formula, system, functional, remark, C_Q(⁷¹Ga) [MHz], quadrupolar asymmetry
low-density a-InGaZnO4 (ρ = 5.53 g/cm³), "Ga atom (bonded to 5 O; 3.65 Å from the defect) at interstitial H (charge -1; as H on metal; nearest metals Ga at 1.7 Å, Zn at 1.8 Å, Zn at 2.1 Å, Zn at 3.3 Å and Ga at 3.7 Å)", r²SCAN, such values missed their lab check; a learned potential made the glass; usually not the lowest form at this charge; includes a lasting rearrangement of the glass, -24.9, 0.05